First-principles data

compound & case & theory & remark & result \\
\hline
rearrangement of Ti(NH3)Cl3* into Ti(HCl)(NH2)Cl2* on the N/Ti termination of TiN(100) & - & rev-vdW-DF2 & further bonds break past the saddle & nitrogen-hydrogen distance in the activated complex (bond being broken) 1.61 Å; Cl-H separation at the saddle point for the nascent bond 1.41 Å; abs(ν_imag) at the TS, rigid slab 141 cm⁻¹; Bader charge on the adsorbate in the transition state (net) -0.35 e; ZPE correction to Ea,fwd -0.17 eV \\
clean Cu(111) & (cyclopentadienyl)tris(dimethylamido)hafnium adsorbed on a full inhibitor layer of 1,2,4-triazole (bound by triazole → C2H2N3* + ½ H2; 5.4 per nm²), less one molecule per cell,, 1.48 nm² cell, gas at 10 Pa & transition-state theory on optB88-vdW//r²SCAN+rVV10 & not checked against measurements; the inhibitors move aside, over an unknown barrier; with estimated vibrations & log10(θ) at adsorption-desorption equilibrium for the intact molecule, 250 °C, reactions ignored -0.9 \\